Calculated properties

Calculations on a surface Zr atom (bonded to 6 O, and to F of the adsorbate; 1.6 Å below the adsorbate-free surface's top heavy atom) beside reacted CF3COOH (split into C2F3O2 (on Zr) and H (on O)) on hydroxyl-covered monoclinic ZrO₂(1̄11) with a bridging OH density of 4.5 × 10¹⁴ cm⁻² (at a coverage of 0.75/nm²) with r²SCAN+rVV10 (remark: other products may be lower) yield a Zr-O bond length (min) of 1.99 Å, a distance from Zr to its farthest bonded O neighbor of 2.30 Å and a Zr–F bond length to the adsorbate of 2.59 Å.